DFT results

Formula & System & Method & Remark & IR intensity per cell with the field normal to the surface [km/mol] \\
\hline
OH-terminated amorphous SiO2 (4.1 OH nm⁻²) & band of the bend of OH bonded to Si (mixed with the Si-O stretch of OH bonded to Si; the lower in wavenumber of 2 such; 2 modes per cell) at the reacting site after the step O-H* + SiMe3Cl → O-SiMe3* + HCl, simulation cell of 1.5 nm² & r2SCAN+rVV10 & not checked against measurements; one small patch, and a learned potential made the glass; the product may have lower forms & 56 \\